Compound, Symmetry, Method, Energy of formation [eV/atom]
Al₃CuLa₂, #8, DFT-HSE06, -0.49